First-principles data

When trigonal Co₅Pd (101̄0) in P3̄m1 (t_film = 8.8 Å) is calculated with LDA, the theoretical band gap E_g is 0.0 eV.
When tetragonal Cu₃SbTe₄ in I4̄2m is calculated with HISS, the theoretical band gap E_g is 0.0 eV.
When rhombohedral RbLaSe₂ (112̄0) in R3̄m (t_film = 17.6 Å) is calculated with WC, the theoretical band gap E_g is 1.9 eV.
When SrAuZn2Sn in I4mm is calculated with HSE06, the theoretical band gap E_g is 0.0 eV.
We ran PBEsol on tetragonal FePt₂ (001) in I4₁/amd (t_film = 5.7 Å) and found that its theoretical band gap E_g is 0.0 eV.
We ran r2SCAN on trigonal Mg₂PbS₃ in P3̄m1 and found that its theoretical band gap E_g is 1.6 eV.
When Cd2Si2PAs3 in C2 is calculated with PBEsol, the theoretical band gap E_g is 0.9 eV.
When a (110) slab of LaScAgGa (~13 Å thick, outermost Ga replaced by Al) is calculated with HSE06, the theoretical band gap E_g is 0.0 eV.
When tetragonal TaNO (110) in I4₁md (t_film = 9.7 Å) is calculated with HSEsol+SOC, the theoretical band gap E_g is 3.1 eV. As measured, bulk TaNO (β) has a band gap of 2.4 eV.
We ran r²SCAN+rVV10 on a sheet of Ge4SSe2Te in Pm (1 layer) and found that its theoretical band gap E_g is 1.5 eV.
We ran MGGAC on Ir4BiAs3S4 in R3 and found that its theoretical band gap E_g is 1.7 eV.
When TlI-type TlBr is calculated with r²SCAN+rVV10, the theoretical band gap E_g is 2.4 eV. In the lab, TlBr (CsCl type, Pm-3m) shows a band gap of 2.68 eV.
When tetragonal Cd₂GeTe₄ in I4̄2m is calculated with LC-ωPBE, the theoretical band gap E_g is 6.2 eV.
When cubic TiRuFeAl (110) in F4̄3m (t_film = 4.2 Å) is calculated with LDA+SOC, the theoretical band gap E_g is 0.0 eV.
When TaV4Ga3 in Immm is calculated with HSE06, the theoretical band gap E_g is 0.0 eV.
When monoclinic CdHg₂ZnS₄ in C2 is calculated with HSE12, the theoretical band gap E_g is 1.8 eV.